DFT results

At the r2SCAN level, Nb2V2CrMoAl2 (Pm) (1 + 1 superlattice) (remark: doubtful) shows a net magnetic moment μ of 0.07 μ_B/atom.
According to rev-vdW-DF2, HfZrSSe$_3$ (Pm) has a median energy of optical transitions of 2.439 eV.
According to PET-OMat-S (machine-learned potential), Ni$_2$AlB$_2$ (Cmmm) has an E$_f$ of -0.20 eV atom⁻¹.
According to r2SCAN, AlInSe$_2$ (Pmmm) (superlattice period 3 + 3) has an E$_f$ of -0.57 eV atom⁻¹.
According to MACE-MPA-0 (machine-learned potential), Ti$_2$FeRh (Fm-3m) has an average volume per atom of 14.1 Å³ per atom.
At the PBEsol level, LaYAu$_2$O$_4$ (P-3m1) (superlattice period 1 + 1) (remark: doubtful) shows a directionally averaged hole effective mass (harmonic mean) of 1.261 m₀.
According to MACE-MPA-0 (machine-learned potential), MnFeNi4Si2 (P4/mmm) has an E$_f$ of -0.36 eV atom⁻¹.
According to r2SCAN, Rb$_4$CuAgP$_2$ (Amm2) (superlattice period 2 + 2) has an E$_f$ of -0.40 eV atom⁻¹.
According to TM, ZrV$_2$C (Cmcm) has a N(E) within ~0.4 eV of E$_F$ of 0.806 states/eV per atom.
At the PBEsol level, ScNbO$_4$ (P2$_1$2$_1$2) shows an average high-frequency dielectric constant of 5.969 and a mean long-wavelength refractive index of 2.443.
At the HSE06 level, U$_2$BiSbTe$_2$ (P2$_1$/m) (superlattice period 2 + 2) shows a theoretical energy gap of 0.00 eV.
At the PBEsol level, LaScAl2O6 (P4/mmm) (1 + 1 superlattice) shows an average volume per atom of 10.1 Å³ per atom.